DFT results

r2SCAN predicts that a neutral Zr vacancy (15-fold site) in Zr3PtN (Cmcm) (30-atom cell) has a density of states within about 0.4 eV of the Fermi level of 0.596 states/eV per atom.